{"compound": "dititanium nitride", "space_group": "P4_2/mnm", "system": "vacancy-mediated Cr diffusion, replacing titanium, with a titanium-site vacancy as its partner", "method": "optB86b-vdW on r2SCAN geometries", "remark": "the same calculation in r2SCAN missed its lab check", "diffusion activation energy at constant vacancy concentration [eV]": 2.35}
{"compound": "tantalum(III) nitride", "space_group": "P-62m", "system": "vacancy-mediated Au diffusion, replacing tantalum, with a tantalum-site vacancy as its partner", "method": "PBEsol on r2SCAN geometries", "remark": "the same calculation in r2SCAN missed its lab check; may not be converged with the cell's size", "diffusion activation energy at constant vacancy concentration [eV]": 3.84}